First-principles data

rev-vdW-DF2 predicts that the dissociation of adsorbed MoCl₂ into adsorbed MoCl and Cl on I-precovered Mo(110) (6.2 I atoms per nm²) (surface cell area 1.12 nm²) (remark: this method puts whole depositions too far uphill) has a reaction energy E_rxn, non-interacting separate adsorbates of -0.47 eV.
r2SCAN+rVV10//rev-vdW-DF2 predicts that CH₂C(ads) → CHC(ads) + H(ads) on the Ru(101̄1) surface (remark: not checked against measurements) has a reaction energy E_rxn, non-interacting separate adsorbates of -0.41 eV.
r2SCAN+rVV10 gives the reaction [CH2O3S]H* + RuO4 → [CH2O3S]ORuO2(OH)* at a full inhibitor layer of methanesulfonic acid (bound by MeSO3H + OH* → CH3SO3* + H2O; 3.4 per nm²) on amorphous SiO2 with 4.1 OH per nm² (1.45 nm² cell) (remark: not checked against measurements; one patch of a glass that a learned potential made; the slab has a lower form) a reaction energy to the adsorbed products, relative to the separated reactants of -1.20 eV.